Relaxed structures from a DFT study of SiH3(NMe2) adsorbed on α-cristobalite SiO2(101) with 4.9 Si-H per nm²

They can include metastable forms and reference structures, such as a clean host or a free molecule. Learned potentials proposed many of the starting structures, and made any amorphous part.

A slab (C2H25NO56Si33), relaxed in r2SCAN+rVV10 with the first 40 atoms held:
117
Lattice="12.8567 0 0 -2.0524 12.6918 0 0 0 29" pbc="T T F"
H 7.08 2.814 5
H 3.353 5.987 5
H -0.375 9.16 5
H 8.755 12.333 5
H 1.73 0.184 5.474
H 10.859 3.357 5.474
H 7.132 6.53 5.474
H 3.405 9.703 5.474
O 5.86 1.102 6.332
O 2.133 4.275 6.332
O 11.262 7.448 6.332
O 7.535 10.621 6.332
Si 6.589 2.542 6.355
Si 2.862 5.715 6.355
Si -0.866 8.888 6.355
Si 8.264 12.061 6.355
Si 2.254 0.294 6.843
O 9.267 0.518 6.773
Si 11.383 3.467 6.843
O 5.539 3.691 6.773
Si 7.656 6.64 6.843
O 1.812 6.864 6.773
Si 3.929 9.813 6.843
O 10.941 10.037 6.773
O 0 2.816 6.898
O 9.129 5.989 6.898
O 5.402 9.162 6.898
O 1.675 12.335 6.898
Si 5.232 0.017 7.345
O 2.383 1.84 7.29
Si 1.505 3.19 7.345
O 11.512 5.013 7.29
Si 10.634 6.363 7.345
O 7.785 8.186 7.29
Si 6.907 9.536 7.345
O 4.058 11.358 7.29
O 7.806 2.577 7.414
O 4.078 5.75 7.414
O 0.351 8.923 7.414
O 9.48 12.096 7.414
Si 9.104 1.719 7.844
Si 5.376 4.892 7.845
Si 1.65 8.065 7.847
Si 10.778 11.238 7.844
O 10.408 2.672 7.866
O 6.681 5.845 7.865
O 2.953 9.021 7.864
O -0.774 12.192 7.865
O 5.258 0.637 8.839
O 1.536 3.813 8.836
O 10.662 6.984 8.838
O 6.945 10.171 8.832
O 8.895 1.124 9.328
O 5.169 4.298 9.329
O 1.455 7.48 9.336
O 10.572 10.643 9.329
Si 4.686 0.361 10.321
O 0.212 2.093 10.304
Si 0.958 3.527 10.314
O 9.331 5.27 10.307
Si 10.084 6.7 10.316
O 5.606 8.444 10.259
Si 6.359 9.875 10.304
O 1.875 11.624 10.316
O 3.653 1.529 10.736
O -0.093 4.683 10.718
O 9.044 7.864 10.725
O 5.316 11.034 10.722
Si 9.492 1.273 10.821
Si 5.765 4.456 10.823
Si 2.043 7.624 10.837
Si -1.694 10.792 10.825
O 10.959 0.606 10.907
O 7.227 3.778 10.916
O 3.511 6.959 10.928
O -0.228 10.122 10.92
O 5.921 6.01 11.241
Si 12.47 0.999 11.339
O 9.635 2.825 11.253
Si 8.739 4.171 11.342
Si 5.029 7.361 11.322
O 2.179 9.177 11.273
Si 1.283 10.523 11.347
O -1.545 12.343 11.257
O 5.884 0.376 11.407
O 2.151 3.555 11.404
O 11.278 6.721 11.406
O 7.544 9.886 11.404
O 8.499 0.5 11.83
Si 3.476 2.722 11.827
O 4.765 3.698 11.836
Si -0.257 5.873 11.81
O 1.033 6.843 11.82
Si 8.871 9.052 11.819
O 10.161 10.027 11.831
Si 5.152 12.222 11.817
H 12.516 1.531 12.71
H 8.792 4.699 12.713
H 5.122 7.928 12.671
H 1.327 11.059 12.717
H 3.303 2.179 13.178
H -0.432 5.326 13.16
H 8.7 8.507 13.17
H 4.981 11.675 13.168
H 2.339 5.167 14.036
H 1.027 8.832 14.154
H 4.641 5.954 14.284
H 3.389 9.644 14.309
H 0.696 7.14 14.537
N 2.724 7.676 14.601
Si 3.253 6.051 14.8
C 1.321 7.994 14.797
H 4.64 8.506 14.826
C 3.592 8.782 14.956
H 1.102 8.278 15.837
H 3.451 9.106 15.998
H 3.267 5.564 16.214

A slab (C2H25NO56Si33), relaxed in r2SCAN+rVV10 with the first 40 atoms held:
117
Lattice="12.8567 0 0 -2.0524 12.6918 0 0 0 29" pbc="T T F"
H 7.08 2.814 5
H 3.353 5.987 5
H -0.375 9.16 5
H 8.755 12.333 5
H 1.73 0.184 5.474
H 10.859 3.357 5.474
H 7.132 6.53 5.474
H 3.405 9.703 5.474
O 5.86 1.102 6.332
O 2.133 4.275 6.332
O 11.262 7.448 6.332
O 7.535 10.621 6.332
Si 6.589 2.542 6.355
Si 2.862 5.715 6.355
Si -0.866 8.888 6.355
Si 8.264 12.061 6.355
Si 2.254 0.294 6.843
O 9.267 0.518 6.773
Si 11.383 3.467 6.843
O 5.539 3.691 6.773
Si 7.656 6.64 6.843
O 1.812 6.864 6.773
Si 3.929 9.813 6.843
O 10.941 10.037 6.773
O 0 2.816 6.898
O 9.129 5.989 6.898
O 5.402 9.162 6.898
O 1.675 12.335 6.898
Si 5.232 0.017 7.345
O 2.383 1.84 7.29
Si 1.505 3.19 7.345
O 11.512 5.013 7.29
Si 10.634 6.363 7.345
O 7.785 8.186 7.29
Si 6.907 9.536 7.345
O 4.058 11.358 7.29
O 7.806 2.577 7.414
O 4.078 5.75 7.414
O 0.351 8.923 7.414
O 9.48 12.096 7.414
Si 9.104 1.718 7.844
Si 5.377 4.893 7.845
Si 1.648 8.065 7.844
Si 10.778 11.238 7.845
O 10.408 2.673 7.866
O 6.681 5.847 7.865
O 2.954 9.018 7.865
O -0.774 12.192 7.865
O 5.263 0.642 8.836
O 1.536 3.814 8.836
O 10.669 6.991 8.835
O 6.939 10.159 8.837
O 8.898 1.12 9.327
O 5.183 4.302 9.332
O 1.432 7.473 9.327
O 10.575 10.642 9.329
Si 4.7 0.353 10.32
O 0.224 2.097 10.314
Si 0.973 3.529 10.32
O 9.363 5.27 10.305
Si 10.109 6.705 10.319
O 5.64 8.436 10.317
Si 6.379 9.873 10.322
O 1.908 11.608 10.311
O 3.647 1.502 10.741
O -0.07 4.688 10.739
O 9.062 7.859 10.74
O 5.334 11.03 10.741
Si 9.508 1.267 10.816
Si 5.782 4.444 10.826
Si 2.049 7.616 10.813
Si -1.673 10.79 10.819
O 10.974 0.597 10.894
O 7.255 3.789 10.916
O 3.518 6.953 10.862
O -0.206 10.122 10.895
O 9.66 2.82 11.242
Si 12.481 0.993 11.338
Si 8.772 4.17 11.337
O 5.912 5.993 11.276
Si 5.016 7.341 11.338
O 2.199 9.166 11.253
Si 1.303 10.511 11.339
O -1.527 12.341 11.25
O 5.903 0.384 11.4
O 2.177 3.554 11.398
O 11.308 6.73 11.403
O 7.582 9.905 11.402
O 8.517 0.504 11.834
Si 3.488 2.703 11.824
O 4.799 3.648 11.825
Si -0.232 5.883 11.827
O 1.065 6.848 11.833
Si 8.897 9.056 11.826
O 10.196 10.02 11.836
Si 5.167 12.228 11.825
H 12.516 1.514 12.713
H 8.838 4.691 12.71
H 5.034 7.882 12.705
H 1.341 11.037 12.712
H 3.31 2.174 13.18
H -0.41 5.346 13.18
H 8.716 8.519 13.179
H 4.988 11.695 13.179
H 3.435 5.615 13.448
H 7.103 6.238 13.786
H 6.615 3.633 13.86
Si 3.995 5.524 14.831
C 6.676 6.221 14.799
C 6.196 3.846 14.852
H 5.41 3.114 15.042
N 5.67 5.191 14.961
H 6.251 7.205 15.002
H 3.262 4.428 15.514
H 7.501 6.057 15.503
H 3.741 6.837 15.479
H 6.991 3.691 15.592
